Computed values

Formula  Theory  Remark  Thermochemical threshold energy at 0 K [eV]
the gas-phase dissociative electron attachment e⁻ + SiCl(OH)2 → SiCl(OH)⁻ + OH  ωB97M-V//ωB97X-D3(BJ)  not checked against measurements  2.93